We ran DFT (PBEsol) on the band of the antisymmetric C-H stretch of CH2 bonded to C and N (2 modes per cell) at the reacting site after the step O-H* + SiMe3(NEt2) → O-SiMe2(NEt2)* + CH4 on amorphous SiO2 with 4.1 OH per nm² (1.5 nm² cell) (remark: not checked against measurements; one small patch, and a learned potential made the glass; the product may have lower forms; rough, from few k-points) and found that its in-plane IR intensity per cell (x + y) is 8.0 km/mol.